DFT results

Calculations on MnNi3Ti2O8 in R-3m with SevenNet-0 (machine-learned potential) yield a volume of 11.0 Å³ per atom.
Calculations on the Cl<sub>C</sub> defect in Ca<sub>2</sub>Si<sub>3</sub>C in R32 (1 in 4) with PBEsol+D3(BJ) (remark: doubtful: it includes the strain energy of another functional's geometry) yield a substitution energy of -1.21 eV.